Simulation summary

AuGeSb2 (I-42d) by r2SCAN+rVV10 => interband ε_2 at 0.5 eV 31, interband ε_2 at 0.75 eV 11, interband ε_2 at 1 eV 16, interband ε_2 at 1.25 eV 17, interband ε_2 at 1.5 eV 19, interband ε_2 at 2 eV 12
LaHfZn17 (R3m) by r2SCAN => interband ε_2 at 3 eV 21, interband ε_2 at 5 eV 6.4
Ca2Pd2Ga (Immm) by r2SCAN => interband ε_2 at 3 eV 5.8, interband ε_2 at 5 eV 4.8
Ir3Ga (Imm2) by r2SCAN => interband ε_2 at 0.5 eV 47, interband ε_2 at 0.75 eV 50, interband ε_2 at 1 eV 40, interband ε_2 at 1.25 eV 37, interband ε_2 at 1.5 eV 44, interband ε_2 at 2 eV 32